Simulation summary

We ran r²SCAN+SOC on Pt5W (Cmmm, No. 65) and found that its electronic density of states near the Fermi level (within about 0.4 eV) is 0.809 states/eV per atom. We ran PET-MAD-S 1.6 (machine-learned potential) on the neutral Cd_Zn defect (site 1 of 3) in Cd5Se8Zn3 (Cm, No. 8) (32-atom cell, chemical potentials of the pure elements) and found that its defect formation energy is 0.08 eV. When an Ag2GeMgS4(100) slab (I-4, No. 82) (5.6 Å thick film) is calculated with vdW-DF3-opt2 (remark: doubtful: it includes the strain energy of another functional's geometry), the surface formation energy is 0.53 J/m². When AgPt (Pmmn, No. 59) is calculated with GGA-PBEsol, the heat of formation is -0.01 eV/atom. We ran PET-MAD-S 1.6 (machine-learned potential) on an As2BGa2Sb(100) slab (Imm2, No. 44) (7.8 Å thick film) and found that its surface formation energy is 0.73 J/m². We ran HSE06 on a neutral Pt-on-Zn antisite (9-fold site) in Y2PtZn5 (P21/m) (32-atom cell) and found that its electronic density of states near the Fermi level (within about 0.4 eV) is 0.415 states/eV per atom. When an Ag2Ca3(101) slab (P4/mbm, No. 127) (11.4 Å thick film) is calculated with PET-OMat-S (machine-learned potential), the surface formation energy is 0.58 J/m². When CuTe4Y5 (I4/m, No. 87) is calculated with PET-OMat-S (machine-learned potential), the heat of formation is -1.12 eV/atom. When Mo3Os2Te8W (P1, No. 1) is calculated with r²SCAN, the heat of formation is -0.26 eV/atom. When the (110) surface of FeCo2Pt (P4mm) (7.4 Å film) is calculated with optB86b-vdW, the net spin moment is 1.64 μ_B/atom. When GaMg2O8Sc3 (Cm, No. 8) is calculated with optB88-vdW, the calculated widest band gap in the vicinity of the Fermi level is 3.626 eV and the calculated energy gap between occupied and unoccupied states is 3.626 eV. When the Ge_O defect (site 1 of 2) in orthorhombic perovskite lanthanum gallate (site fraction 1/24) is calculated with SevenNet-0 (machine-learned potential) (remark: doubtful), the ΔE_sub is 7.51 eV.